Within rev-vdW-DF2, the band of the O-H stretch of hydrogen-bonded OH bonded to Si (one mode per cell) at the reacting site before the step O-Ru(C5H5)* + H2O + H2O → O-Ru(OH)* + CpH + H2O (earlier: RuCp2 binds at O-H and loses Cp as CpH) on α-cristobalite SiO2(101) with 4.9 single silanols per nm² (1.6 nm² cell) (remark: such values missed their lab check in r2SCAN+rVV10) is found to have a harmonic normal-mode frequency of 3370 cm⁻¹.